According to DFT (r2SCAN), nickel monoaluminide in #221 ((111) biaxial tension, equal in-plane strains, zero out-of-plane normal stress) has a distance between the Ni-Al neighbours that the load stretches most (at 0% biaxial strain) of 2.477 Å, a distance between the Ni-Al neighbours that the load stretches most (at 0.8% biaxial strain) of 2.494 Å, a distance between the Ni-Al neighbours that the load stretches most (at 2% biaxial strain) of 2.519 Å, a distance between the Ni-Al neighbours that the load stretches most (at 4% biaxial strain) of 2.561 Å, a distance between the Ni-Al neighbours that the load stretches most (at 6% biaxial strain) of 2.604 Å and a distance between the Ni-Al neighbours that the load stretches most (at 8% biaxial strain) of 2.647 Å.